Computed values

When AlRuTaTi in F-43m, No. 216 (pressurized to 2 GPa) is calculated with PBE, the lattice parameter a is 6.312 Å, the D_calc is 9.428 g/cm3, the mean NN distance is 2.733 Å and the ⟨d⟩ from the Al site to its 8 NNs is 2.733 Å.
When InSi2VO8 in I-4m2, No. 119 is calculated with PBEsol0, the computed minimum direct band gap is 3.187 eV.
We ran PBE on ZnSiN2 in P3m1 and found that its bulk modulus B is 168 GPa.
When SnHfO4 in P-4m2, No. 115 (at the lattice parameters of HfTiO4) is calculated with MACE-MPA-0 (machine-learned potential), the elastic stiffness constant C11 is 435.1 GPa, the elastic stiffness constant C12 is 324.2 GPa, the elastic stiffness constant C13 is 114.0 GPa, the elastic stiffness constant C33 is 317.3 GPa and the elastic stiffness constant C44 is -76.79 GPa.
When Fe3Mn in P2/m, No. 10 (sheared by +1.12% between the [001] and [010] axes) is calculated with PBEsol, the D(E) averaged from about 0.2 eV below to about 0.2 eV above E_F is 1.083 states/eV per atom, the mean Fermi speed is 2.652 10⁵ m/s, the spin polarization near E_F is 41.89 %, the highest spin magnetic moment among all atomic sites is 2.088 μ_B, the strain energy per atom is 0.617 meV atom⁻¹ and the σ_shear is 1.614 GPa.
Experiment gives unstrained BaTiO3 (cubic perovskite, Pm-3m) a density of 6 g/cm³. We ran PBEsol on cubic barium titanium oxide ((001) biaxial strain, ε = -1.5%) and found that its D_calc is 6.253 g/cm3, its mean NN distance is 2.134 Å, its smallest first-neighbour distance of titanium is 1.961 Å, its maximum distance from Ti to its first-shell neighbors is 2.013 Å and its ε_⊥ (normal to the (001) plane) is 1.085 %.
When NiAs-type baria is calculated with r2SCAN, the mean atomic volume is 21 Å3/atom.
We ran PBE0@PBE on HfAl2CaO6 in R32, No. 155 and found that its computed E_g is 6.3 eV.
When Ag3Pd3Sn2 in P-6m2 is calculated with MACE-MPA-0 (machine-learned potential), the ΔH_f is -0.2 eV atom⁻¹.
We ran optB88-vdW on ordered Sc0.5Al0.5N in Pna21, No. 33 and found that its m_e* is 1.45 m0.
We ran PW91 on rock-salt HfC in Fm-3m (-1% biaxial strain in the (001) plane) and found that its computed E_g is 0.0 eV.
When NaGeI3 in Pm-3m is calculated with rVV10+SOC, the computed E_g is 0.3 eV.
We ran PBEsol on Co2Pd in P63/mmc, No. 194 and found that its net magnetic moment μ is 1.3 μB per atom.
When Pb2AlLiO6 in Pmm2, No. 25 is calculated with PBEsol (remark: doubtful: it includes the strain energy of another functional's geometry), the ΔH_f is -1.3 eV atom⁻¹.
When TiW6 in Fmmm (+2.4% biaxial strain in the (001) plane, other dimensions held) is calculated with PET-OMAD-S (machine-learned potential), the strain energy per atom is 31.34 meV atom⁻¹ and the average in-plane stress (σ_xx + σ_yy)/2 (tensile > 0) is 12.66 GPa.
When Fe2Cs2Cl3I3 in Cm, No. 8 is calculated with PBE, the D_calc is 4.016 g/cm3, the mean NN distance is 2.840 Å, the lattice parameter a is 14.03 Å, the cell parameter along the b axis is 8.161 Å, the cell parameter along the c axis is 6.254 Å and the lattice parameter β (conventional cell) is 92.78 degrees.
When GeSi2O6 in C2, No. 5 is calculated with PET-OMAD-S (machine-learned potential), the G_H is 33.26 GPa and the aggregate Young's modulus Y (VRH) is 75.38 GPa.
We ran SevenNet-0 (machine-learned potential) on SmKO2 in P63/mmc and found that its ΔH_f is -2.5 eV atom⁻¹.
When MoCoSi in F-43m (-2% biaxial strain in the (001) plane) is calculated with PET-OMat-S (machine-learned potential), the mean atomic volume is 14 Å3/atom.
When unstrained CoSi2 (cubic, Fm-3m) is measured, the density is 4.9 g/cm³ (298 K). We ran PBEsol on fluorite-type CoSi2 in Fm-3m (+3% biaxial strain in the (001) plane) and found that its D_calc is 4.927 g/cm3, its mean NN distance is 2.329 Å, its smallest first-neighbour distance of silicon is 2.329 Å, its maximum distance from Si to its first-shell neighbors is 2.329 Å and its ε_⊥ (normal to the (001) plane) is -3.212 %.
When ordered Mg0.75Cd0.25 in Pm-3m, No. 221 (under uniaxial strain of +1.6% in the [001] direction) is calculated with CHGNet 0.3.0 (machine-learned potential), the wavenumber of the lowest-lying optical phonon at the Brillouin zone centre (negative if imaginary) is 42.88 1/cm.
We ran MACE-MPA-0 (machine-learned potential) on MgCdZn2S4 in Cm and found that its ΔH_f is -0.9 eV atom⁻¹.
When hafnium germanate in Cmmm, No. 65 (at the lattice parameters of TiGeO4) is calculated with PBE (remark: without LO-TO splitting), the top zone-centre optical mode is 888 1/cm.
When Ga3InB4O12 in R32, No. 155 is calculated with r2SCAN, the mean atomic volume is 9 Å3/atom.